{"compound": "In2AlP2As", "space_group": "I-4m2", "method": "GFN1-xTB (tight binding)", "shear modulus (Hill average) [GPa]": 22.01, "Young's modulus (Hill average) [GPa]": 59.40, "elastic constant C11 [GPa]": 102.1, "elastic constant C12 [GPa]": 42.98, "elastic constant C13 [GPa]": 55.29, "elastic constant C33 [GPa]": 80.81}